At the r2SCAN level, trigonal Cs<sub>2</sub>Al<sub>2</sub>BiAsH<sub>2</sub> [P3m1] (1 + 1 superlattice) shows a formation energy of -0.44 eV/atom.